Computed values

r2SCAN+U gives a SrCo(SeO4)2(10-14) slab (space group R-3, rhombohedral) (top layer O, then O and O) a surface energy σ of 0.32 J m⁻².